Formula	Space group	Functional	Total mag. moment w/o 4f contribution [μB per formula unit]
K<sub>3</sub>Er<sub>3</sub>NpS<sub>8</sub>	R-3m, #166	r2SCAN+rVV10	0.00
TmCoSi	Pnma, #62	DFT (r2SCAN)	0.00